At the LDA level, trigonal F6GaPbTl in P3, no. 143 (remark: doubtful: it relaxed to a cell whose proportions differ from the given one's by over 8%) shows an atomic volume of 13.9 Å3/atom.
At the r2SCAN level, tetragonal ordered InZr0.5Ti0.5 in P4mm, no. 99 shows an atomic volume of 21.7 Å3/atom.
At the r2SCAN level, hexagonal AsHfNbP in P63mc, no. 186 shows an atomic volume of 17.9 Å3/atom.
According to PBEsol, rhombohedral Ge3Pt2S2Se3 in R3m, no. 160 (at a pressure of 0.5 GPa) has an atomic volume of 18.6 Å3/atom.
According to PBEsol, chalcopyrite CuBSe2 in I-42d (+1% biaxial strain in the (001) plane) has an atomic volume of 16.7 Å3/atom.
According to r2SCAN, In2AlP2N in P3m1 has an atomic volume of 20.3 Å3/atom.
At the PET-OMat-S (machine-learned potential) level, tetragonal HfW in P4/nmm, no. 129 shows an atomic volume of 18.9 Å3/atom.
At the BEEF-vdW level, Sr2Ni2Si5Ge in Amm2 (at 6 GPa) shows an atomic volume of 16.7 Å3/atom.